formula, system, method, remark, "α_iso (static, electronic) [Å3]"
gaseous NbF5(AsH3), name: (arsine)pentafluoroniobium, ωB97M-V without VV10//ωB97X-D3(BJ), not checked against measurements, 11.1
gaseous Be(OH), name: hydroxoberyllium, ωB97M-V without VV10//ωB97X-D3(BJ), not checked against measurements, 5.12
gaseous Ru(OH)4, name: tetrahydroxoruthenium, ωB97M-V without VV10//ωB97X-D3(BJ), not checked against measurements, 8.62
gaseous AlMe(OH)2, name: dihydroxo(methyl)aluminium, ωB97M-V without VV10//ωB97X-D3(BJ), not checked against measurements, 6.76
gaseous WCl5(OH), name: pentachloro(hydroxo)tungsten, ωB97M-V without VV10//ωB97X-D3(BJ), not checked against measurements, 19.6
gaseous TaCl3(NMe2), name: trichloro(dimethylamido)tantalum, ωB97M-V without VV10//ωB97X-D3(BJ), not checked against measurements, 18.0
gaseous Ir(CO)(N2), name: carbonyl(dinitrogen)iridium, ωB97M-V without VV10//ωB97X-D3(BJ), not checked against measurements, 11.4
gaseous TiF4(PH3), name: tetrafluoro(phosphine)titanium, ωB97M-V without VV10//ωB97X-D3(BJ), not checked against measurements, 9.34
gaseous SiCl3(Me-amd), "name: trichloro(N,N'-dimethylacetamidinato)silane", ωB97M-V without VV10//ωB97X-D3(BJ), not checked against measurements, 19.2
gaseous ZrF4(NH3), name: amminetetrafluorozirconium, ωB97M-V without VV10//ωB97X-D3(BJ), not checked against measurements, 7.11
gaseous TaO2(OH), name: hydroxodioxotantalum, ωB97M-V without VV10//ωB97X-D3(BJ), not checked against measurements, 6.85
gaseous Co(tmeda), name: (tetramethylethylenediamine)cobalt, ωB97M-V without VV10//ωB97X-D3(BJ), not checked against measurements; a ground state's spin is unsure, 24.9
gaseous SiCl2(OH), name: dichloro(hydroxo)silicon, ωB97M-V without VV10//ωB97X-D3(BJ), not checked against measurements, 8.99
gaseous LuI, name: lutetium monoiodide, ωB97M-V without VV10//ωB97X-D3(BJ), not checked against measurements, 18.4
gaseous TiCl3(NHMe), name: trichloro(methylamido)titanium, ωB97M-V without VV10//ωB97X-D3(BJ), not checked against measurements, 15.2
gaseous HfCl3(NHtBu), name: (tert-butylamido)trichlorohafnium, ωB97M-V without VV10//ωB97X-D3(BJ), not checked against measurements, 20.6
gaseous SiH2(iBu), name: dihydrido(isobutyl)silicon, ωB97M-V without VV10//ωB97X-D3(BJ), not checked against measurements, 12.5
gaseous C6F5, name: pentafluorophenyl radical, ωB97M-V without VV10//ωB97X-D3(BJ), not checked against measurements, 10.4
gaseous SiH2(NMe2), name: (dimethylamido)dihydridosilicon, ωB97M-V without VV10//ωB97X-D3(BJ), not checked against measurements, 10.7
gaseous Ru(O2CH), name: (formato)ruthenium, ωB97M-V without VV10//ωB97X-D3(BJ), not checked against measurements, 7.44
gaseous InCl3(OMe2), name: trichloro(dimethyl ether)indium, ωB97M-V without VV10//ωB97X-D3(BJ), not checked against measurements, 15.9
gaseous ZrCl4(PMe3), name: tetrachloro(trimethylphosphine)zirconium, ωB97M-V without VV10//ωB97X-D3(BJ), not checked against measurements, 24.1
gaseous MgH(NMe2), name: (dimethylamido)hydridomagnesium, ωB97M-V without VV10//ωB97X-D3(BJ), not checked against measurements, 9.76
gaseous Os(OH)2, name: dihydroxoosmium, ωB97M-V without VV10//ωB97X-D3(BJ), not checked against measurements; a ground state's spin is unsure, 7.79